We ran r²SCAN on CaLa$_{7}$ (Fm$\bar{3}$m) and found that its imaginary dielectric function ε$_{2}$ (interband only) at 0.5 eV is 161, its imaginary dielectric function ε$_{2}$ (interband only) at 0.75 eV is 75, its imaginary dielectric function ε$_{2}$ (interband only) at 1 eV is 47, its imaginary dielectric function ε$_{2}$ (interband only) at 1.25 eV is 43, its imaginary dielectric function ε$_{2}$ (interband only) at 1.5 eV is 32 and its imaginary dielectric function ε$_{2}$ (interband only) at 2 eV is 18.
When Sr$_{2}$AuGa$_{3}$Al$_{4}$ (P$\bar{4}$m2) is calculated with r²SCAN, the imaginary dielectric function ε$_{2}$ (interband only) at 3 eV is 21 and the imaginary dielectric function ε$_{2}$ (interband only) at 5 eV is 5.0.
We ran r²SCAN on Zr$_{2}$NiIr (Amm2) and found that its imaginary dielectric function ε$_{2}$ (interband only) at 3 eV is 17 and its imaginary dielectric function ε$_{2}$ (interband only) at 5 eV is 12.
When Pd8SbAs2 (C2/m) is calculated with r²SCAN, the imaginary dielectric function ε$_{2}$ (interband only) at 3 eV is 11 and the imaginary dielectric function ε$_{2}$ (interband only) at 5 eV is 6.8.
We ran r²SCAN on Mg$_{5}$AuGa$_{4}$ (P4/mmm) and found that its imaginary dielectric function ε$_{2}$ (interband only) at 3 eV is 11 and its imaginary dielectric function ε$_{2}$ (interband only) at 5 eV is 1.6.
We ran r²SCAN on La2Pt15Au2 (R-3m) and found that its imaginary dielectric function ε$_{2}$ (interband only) at 0.5 eV is 150, its imaginary dielectric function ε$_{2}$ (interband only) at 0.75 eV is 62, its imaginary dielectric function ε$_{2}$ (interband only) at 1 eV is 45, its imaginary dielectric function ε$_{2}$ (interband only) at 1.25 eV is 39, its imaginary dielectric function ε$_{2}$ (interband only) at 1.5 eV is 29 and its imaginary dielectric function ε$_{2}$ (interband only) at 2 eV is 21.
We ran r²SCAN on LaCo$_{2}$ (P6/mmm) and found that its imaginary dielectric function ε$_{2}$ (interband only) at 3 eV is 19 and its imaginary dielectric function ε$_{2}$ (interband only) at 5 eV is 5.8.
When YPtP (P63/mmc) is calculated with r²SCAN, the imaginary dielectric function ε$_{2}$ (interband only) at 3 eV is 8.4 and the imaginary dielectric function ε$_{2}$ (interband only) at 5 eV is 9.3.
When CaAu6Si2 (P4/mmm) is calculated with r²SCAN, the imaginary dielectric function ε$_{2}$ (interband only) at 3 eV is 13 and the imaginary dielectric function ε$_{2}$ (interband only) at 5 eV is 5.6.
We ran r²SCAN on La$_{2}$PtCuSn$_{4}$ (Amm2) and found that its imaginary dielectric function ε$_{2}$ (interband only) at 3 eV is 15 and its imaginary dielectric function ε$_{2}$ (interband only) at 5 eV is 9.0.
We ran r²SCAN on LaAg$_{6}$In$_{6}$ (Immm) and found that its imaginary dielectric function ε$_{2}$ (interband only) at 3 eV is 13 and its imaginary dielectric function ε$_{2}$ (interband only) at 5 eV is 3.7.
When Rh$_{2}$IrSe$_{6}$ (C2/m) is calculated with r²SCAN, the imaginary dielectric function ε$_{2}$ (interband only) at 0.5 eV is 12, the imaginary dielectric function ε$_{2}$ (interband only) at 0.75 eV is 22, the imaginary dielectric function ε$_{2}$ (interband only) at 1 eV is 14, the imaginary dielectric function ε$_{2}$ (interband only) at 1.25 eV is 16, the imaginary dielectric function ε$_{2}$ (interband only) at 1.5 eV is 15 and the imaginary dielectric function ε$_{2}$ (interband only) at 2 eV is 20.
When CaPdSi (Imm2) is calculated with r²SCAN, the imaginary dielectric function ε$_{2}$ (interband only) at 0.5 eV is 35, the imaginary dielectric function ε$_{2}$ (interband only) at 0.75 eV is 18, the imaginary dielectric function ε$_{2}$ (interband only) at 1 eV is 15, the imaginary dielectric function ε$_{2}$ (interband only) at 1.25 eV is 13, the imaginary dielectric function ε$_{2}$ (interband only) at 1.5 eV is 11 and the imaginary dielectric function ε$_{2}$ (interband only) at 2 eV is 18.
When MgTa$_{2}$N$_{3}$ (P6$_{3}$/mcm) is calculated with r²SCAN, the imaginary dielectric function ε$_{2}$ (interband only) at 3 eV is 12 and the imaginary dielectric function ε$_{2}$ (interband only) at 5 eV is 7.3.
When CuNiSe$_{4}$ (C2/m) is calculated with r²SCAN, the imaginary dielectric function ε$_{2}$ (interband only) at 0.5 eV is 61, the imaginary dielectric function ε$_{2}$ (interband only) at 0.75 eV is 69, the imaginary dielectric function ε$_{2}$ (interband only) at 1 eV is 61, the imaginary dielectric function ε$_{2}$ (interband only) at 1.25 eV is 42, the imaginary dielectric function ε$_{2}$ (interband only) at 1.5 eV is 31 and the imaginary dielectric function ε$_{2}$ (interband only) at 2 eV is 19.
When Cu3TiTe3Se (R3m) is calculated with r²SCAN+rVV10, the imaginary dielectric function ε$_{2}$ (interband only) at 3 eV is 7.7 and the imaginary dielectric function ε$_{2}$ (interband only) at 5 eV is 6.6.
When Ca3Pt3Si (C2/m) is calculated with r²SCAN, the imaginary dielectric function ε$_{2}$ (interband only) at 3 eV is 10 and the imaginary dielectric function ε$_{2}$ (interband only) at 5 eV is 5.3.
When Sc$_{3}$Rh$_{4}$Bi (R$\bar{3}$m) is calculated with r²SCAN, the imaginary dielectric function ε$_{2}$ (interband only) at 3 eV is 11 and the imaginary dielectric function ε$_{2}$ (interband only) at 5 eV is 15.
We ran r²SCAN on Sr$_{3}$MgPt$_{8}$ (R3m) and found that its imaginary dielectric function ε$_{2}$ (interband only) at 3 eV is 10 and its imaginary dielectric function ε$_{2}$ (interband only) at 5 eV is 5.6.
We ran r²SCAN on Pd$_{6}$Sn$_{2}$P (P$\bar{6}$2m) and found that its imaginary dielectric function ε$_{2}$ (interband only) at 3 eV is 11 and its imaginary dielectric function ε$_{2}$ (interband only) at 5 eV is 7.5.
When Zn$_{5}$Al (C2/m) is calculated with r²SCAN, the imaginary dielectric function ε$_{2}$ (interband only) at 3 eV is 13 and the imaginary dielectric function ε$_{2}$ (interband only) at 5 eV is 1.6.
We ran r²SCAN on MgFeRh (P4/nmm) and found that its imaginary dielectric function ε$_{2}$ (interband only) at 0.5 eV is 24, its imaginary dielectric function ε$_{2}$ (interband only) at 0.75 eV is 22, its imaginary dielectric function ε$_{2}$ (interband only) at 1 eV is 20, its imaginary dielectric function ε$_{2}$ (interband only) at 1.25 eV is 23, its imaginary dielectric function ε$_{2}$ (interband only) at 1.5 eV is 33 and its imaginary dielectric function ε$_{2}$ (interband only) at 2 eV is 25.
When LaCu$_{2}$Zn$_{3}$ (P6/mmm) is calculated with r²SCAN, the imaginary dielectric function ε$_{2}$ (interband only) at 3 eV is 8.4 and the imaginary dielectric function ε$_{2}$ (interband only) at 5 eV is 8.3.
We ran r²SCAN on La2Mg3Ni2Zn (Cm) and found that its imaginary dielectric function ε$_{2}$ (interband only) at 0.5 eV is 59, its imaginary dielectric function ε$_{2}$ (interband only) at 0.75 eV is 42, its imaginary dielectric function ε$_{2}$ (interband only) at 1 eV is 31, its imaginary dielectric function ε$_{2}$ (interband only) at 1.25 eV is 25, its imaginary dielectric function ε$_{2}$ (interband only) at 1.5 eV is 24 and its imaginary dielectric function ε$_{2}$ (interband only) at 2 eV is 26.
We ran r²SCAN on β-thorium diarsenide and found that its imaginary dielectric function ε$_{2}$ (interband only) at 0.5 eV is 26, its imaginary dielectric function ε$_{2}$ (interband only) at 0.75 eV is 29, its imaginary dielectric function ε$_{2}$ (interband only) at 1 eV is 21, its imaginary dielectric function ε$_{2}$ (interband only) at 1.25 eV is 14, its imaginary dielectric function ε$_{2}$ (interband only) at 1.5 eV is 8.8 and its imaginary dielectric function ε$_{2}$ (interband only) at 2 eV is 6.5.
When Sc$_{2}$RuAg (P4/mmm) is calculated with r²SCAN, the imaginary dielectric function ε$_{2}$ (interband only) at 3 eV is 13 and the imaginary dielectric function ε$_{2}$ (interband only) at 5 eV is 7.8.
When LiAcPt$_{2}$Ge$_{2}$ (P$\bar{3}$m1) is calculated with r²SCAN, the imaginary dielectric function ε$_{2}$ (interband only) at 3 eV is 7.3 and the imaginary dielectric function ε$_{2}$ (interband only) at 5 eV is 8.0.
We ran r²SCAN on PdRhTiSe$_{4}$ (Cm) and found that its imaginary dielectric function ε$_{2}$ (interband only) at 3 eV is 10 and its imaginary dielectric function ε$_{2}$ (interband only) at 5 eV is 6.1.
We ran r²SCAN on Ca2Ag3Al5 (Ibam) and found that its imaginary dielectric function ε$_{2}$ (interband only) at 0.5 eV is 100, its imaginary dielectric function ε$_{2}$ (interband only) at 0.75 eV is 44, its imaginary dielectric function ε$_{2}$ (interband only) at 1 eV is 24, its imaginary dielectric function ε$_{2}$ (interband only) at 1.25 eV is 14, its imaginary dielectric function ε$_{2}$ (interband only) at 1.5 eV is 14 and its imaginary dielectric function ε$_{2}$ (interband only) at 2 eV is 11.
We ran r²SCAN on La3Sn (Pm-3m) and found that its imaginary dielectric function ε$_{2}$ (interband only) at 0.5 eV is 59, its imaginary dielectric function ε$_{2}$ (interband only) at 0.75 eV is 49, its imaginary dielectric function ε$_{2}$ (interband only) at 1 eV is 44, its imaginary dielectric function ε$_{2}$ (interband only) at 1.25 eV is 34, its imaginary dielectric function ε$_{2}$ (interband only) at 1.5 eV is 23 and its imaginary dielectric function ε$_{2}$ (interband only) at 2 eV is 19.
We ran r²SCAN on Sr$_{2}$AgGe$_{2}$Si (Fmmm) and found that its imaginary dielectric function ε$_{2}$ (interband only) at 3 eV is 12 and its imaginary dielectric function ε$_{2}$ (interband only) at 5 eV is 7.6.
When CaZrZn (I4/mmm) is calculated with r²SCAN, the imaginary dielectric function ε$_{2}$ (interband only) at 0.5 eV is 39, the imaginary dielectric function ε$_{2}$ (interband only) at 0.75 eV is 28, the imaginary dielectric function ε$_{2}$ (interband only) at 1 eV is 32, the imaginary dielectric function ε$_{2}$ (interband only) at 1.25 eV is 27, the imaginary dielectric function ε$_{2}$ (interband only) at 1.5 eV is 33 and the imaginary dielectric function ε$_{2}$ (interband only) at 2 eV is 18.